Simulation summary

Formula  Case  Functional  Remark  Result
a free-standing (112) film of 8 cation layers cut from tetragonal (P42/nmc) ZrO2  indexed on a 3.6 × 3.6 × 5.2 Å cell, with 5 H2O taken up on each face per 37 Å² cell  one-shot HSE06 on r2SCAN+rVV10 orbitals and geometries  the same calculation in r2SCAN+rVV10 missed its lab check; the bare film is only metastable; it may have no barrier to the lower form; only metastable  energy change from the bare film (per H2O taken up, negative if favorable) -0.947 eV
freestanding HfO2 membrane with (101) faces and 6 cation layers, derived from the polar oIII polymorph (Pca2_1)  P ∥ c, 3 H2O(ads) per face and 1 H⁺ transferred (+ face → − face) per 36 Å² cell  LDA on r2SCAN+rVV10 geometries  not checked against measurements; the bare film is only metastable  energy change from the bare film (per cell, taking up H2O, negative if favorable) -12.082 eV
a free-standing (100) film of 8 cation layers cut from tetragonal (P42/nmc) Hf0.5Zr0.5O2  indexed on a 3.6 × 3.6 × 5.2 Å cell, Hf and Zr in alternate planes, with 1 × (O replaced by NH) on each face per 37 Å² cell  r2SCAN+rVV10  not checked against measurements; the bare film is only metastable; it may have no barrier to the lower form; only metastable  energy change from the bare film (per O replaced by NH, taking up NH3 and giving off H2O, negative if favorable) 0.868 eV